Calculated properties

Q: What does r2SCAN give for the (101) surface of Ba3GaO5 [I4/mcm]?
A: The surface energy per unit area is 0.55 J/m^2.

Q: What does r2SCAN+rVV10 give for the (103) surface of chalcopyrite-type zinc tin phosphide?
A: The surface energy per unit area is 1.05 J/m^2.

Q: What does r2SCAN give for the (40-1) surface of monoclinic gallium titanium oxide Ga₂Ti₇O₆ [C2/m, #12]?
A: The surface energy per unit area is 1.30 J/m^2.

Q: What does r2SCAN+rVV10 give for the (103) surface of chalcopyrite CdGeAs2 [I-42d]?
A: The surface energy per unit area is 0.75 J/m^2.

Q: What does r2SCAN give for the (110) surface of Y3Ir4Ge13 [Pm-3n]?
A: The surface energy per unit area is 1.05 J/m^2.

Q: What does r2SCAN+rVV10 give for the (102) surface of MgAl2SiN4 [I-42m]?
A: The surface energy per unit area is 2.61 J/m^2.

Task: estimate the r2SCAN result for the (105) surface of orthorhombic Co₂Sc₂O₃Se₂ [Immm, #71].
Answer: surface energy per unit area 0.66 J/m^2

Task: estimate the r2SCAN result for the (010) surface of orthorhombic Ba-Rh-Sn compound Ba₂Rh₃Sn₅ [Ibam, #72].
Answer: surface energy per unit area 0.63 J/m^2

Q: What does r2SCAN give for the (104) surface of Ti4Os3Be [P4/mmm]?
A: The surface energy per unit area is 2.88 J/m^2.

Q: What does r2SCAN give for the (-231) surface of triclinic ordered Ge₀.₃₁₂₅Si₀.₆₈₇₅ [P1, #1] (remark: may be polar)?
A: The surface energy per unit area is 1.58 J/m^2.

Q: What does r2SCAN give for the (130) surface of orthorhombic zinc indium aluminum oxide ZnInAlO₄ [Cmcm, #63]?
A: The surface energy per unit area is 1.35 J/m^2.

Q: What does r2SCAN give for the (111) surface of VW3 [Fm-3m]?
A: The surface energy per unit area is 3.77 J/m^2.

Q: What does r2SCAN give for the (111) surface of orthorhombic Mn-Fe compound Mn₁₃Fe₃ [Amm2, #38]?
A: The surface energy per unit area is 1.77 J/m^2.

Task: estimate the r2SCAN result for the (100) surface of Y2Co3Al9 [Cmcm] (no spin).
Answer: surface energy per unit area 1.76 J/m^2

Q: What does r2SCAN+rVV10 give for the (210) surface of In7Te [Fm-3m]?
A: The surface energy per unit area is 0.44 J/m^2.

Task: estimate the PBEsol result for the (10-13) surface of trigonal gadolinium zinc aluminum germanide GdZnAlGe₂ [P3m1, #156].
Answer: surface energy per unit area 1.03 J/m^2

Q: What does r2SCAN give for the (111) surface of cubic Pd-Al compound PdAl₂ [Fm-3m, #225]?
A: The surface energy per unit area is 1.25 J/m^2.

Task: estimate the r2SCAN result for the (101) surface of tetragonal cadmium beryllium oxide CdBeO₂ [I-42d, #122].
Answer: surface energy per unit area 1.35 J/m^2

Q: What does r2SCAN give for the (31-3) surface of YGa3N4 [Cm]?
A: The surface energy per unit area is 1.17 J/m^2.

Q: What does r2SCAN give for the (011) surface of Ba4AsS2 [Cmcm]?
A: The surface energy per unit area is 0.43 J/m^2.

Task: estimate the r2SCAN result for the (011) surface of Ti3Mo3B4 [Amm2].
Answer: surface energy per unit area 3.33 J/m^2

Q: What does r2SCAN give for the (20-21) surface of hexagonal scandium manganese germanide ScMn₆Ge₆ [P6/mmm, #191]?
A: The surface energy per unit area is 1.51 J/m^2.

Q: What does r2SCAN give for the (010) surface of triclinic calcium bismuth vanadium oxide CaBi₆V₄O₂₀ [P-1, #2]?
A: The surface energy per unit area is 0.56 J/m^2.

Q: What does r2SCAN give for the (110) surface of orthorhombic La-Ni-In compound LaNiIn₄ [Cmcm, #63] (no spin)?
A: The surface energy per unit area is 0.93 J/m^2.